r²SCAN shifted to the HSE06 gap gives ScCmSe$_3$ in Cmcm, no. 63 a refractive index at 589 nm (along a) of 3.44, a refractive index at 589 nm (along b) of 3.42 and a refractive index at 589 nm (along c) of 3.40.

r²SCAN shifted to the HSE06 gap + SOC gives zinc indium telluride (ZnIn$_2$Te$_4$) in I-42m, no. 121 a refractive index at 589 nm (across c) of 3.37 and a refractive index at 589 nm (along c) of 3.55.

r²SCAN+rVV10 shifted to the HSE06 gap predicts that ZrS$_2$Br$_2$ in P-1, no. 2 has a refractive index at 589 nm (at 45° from c) of 2.39, a refractive index at 589 nm (at 21° from a) of 2.44 and a refractive index at 589 nm (at 23° from b) of 2.50.

r²SCAN shifted to the HSE06 gap predicts that RbNpWO$_6$ in Imma, no. 74 has a refractive index at 589 nm (along a) of 2.34, a refractive index at 589 nm (along b) of 2.29 and a refractive index at 589 nm (along c) of 2.43.

r²SCAN+rVV10 shifted to the HSE06 gap predicts that Cs4KCuO2S in P4/mmm has a refractive index at 589 nm (across c) of 1.88 and a refractive index at 589 nm (along c) of 1.89.

r²SCAN shifted to the HSE06 gap predicts that Rb$_2$NaNpO$_4$ in P2/m, no. 10 has a refractive index at 589 nm (at 54° from c) of 1.73, a refractive index at 589 nm (at 36° from a) of 1.89 and a refractive index at 589 nm (along b) of 1.97.

r²SCAN+rVV10 shifted to the HSE06 gap gives Li2HgPuCl8 in P2/m a refractive index at 589 nm (along b) of 1.94, a refractive index at 589 nm (at 41° from c) of 1.94 and a refractive index at 589 nm (at 45° from a) of 2.15.

r²SCAN shifted to the HSE06 gap predicts that SrLaAuO$_3$ in Cmcm, no. 63 has a refractive index at 589 nm (along a) of 2.14, a refractive index at 589 nm (along b) of 2.04 and a refractive index at 589 nm (along c) of 2.18.

r²SCAN shifted to the HSE06 gap + SOC predicts that Ba2Ca2Bi2S in I4/mmm has a refractive index at 589 nm (across c) of 3.38 and a refractive index at 589 nm (along c) of 3.88.

r²SCAN+rVV10 shifted to the HSE06 gap gives C18H18N2O6 in P-1 a refractive index at 589 nm (at 27° from a) of 1.53, a refractive index at 589 nm (at 38° from b) of 1.83 and a refractive index at 589 nm (at 43° from c) of 1.89.

r²SCAN+rVV10 shifted to the HSE06 gap predicts that CsK$_3$Se$_2$ in Pmc2$_1$, no. 26 has a refractive index at 589 nm (along a) of 2.01, a refractive index at 589 nm (along b) of 2.02 and a refractive index at 589 nm (along c) of 2.02.

r²SCAN shifted to the HSE06 gap predicts that Na$_6$Mo$_{10}$O$_{33}$ in P-1, no. 2 has a refractive index at 589 nm (at 32° from b) of 2.09, a refractive index at 589 nm (at 44° from a) of 2.11 and a refractive index at 589 nm (at 31° from c) of 2.18.

r²SCAN shifted to the HSE06 gap gives Sr$_3$BiO$_3$Cl$_3$ in Pnma, no. 62 a refractive index at 589 nm (along a) of 1.87, a refractive index at 589 nm (along b) of 1.86 and a refractive index at 589 nm (along c) of 1.84.

r²SCAN shifted to the HSE06 gap gives Na$_6$P$_4$O$_{10}$·4H$_2$O in P-1, no. 2 a refractive index at 589 nm (at 57° from b) of 1.58, a refractive index at 589 nm (at 30° from a) of 1.59 and a refractive index at 589 nm (nearly perpendicular to the ab plane) of 1.65.

r²SCAN+rVV10 shifted to the HSE06 gap gives TlCd$_2$InCl$_8$ in C2/m, no. 12 a refractive index at 589 nm (along b) of 1.90, a refractive index at 589 nm (at 27° from a) of 1.92 and a refractive index at 589 nm (at 14° from c) of 1.96.

r²SCAN+U shifted to the HSE06 gap gives KBaFeF$_6$ in P312, no. 149 a refractive index at 589 nm (across c) of 1.47 and a refractive index at 589 nm (along c) of 1.46.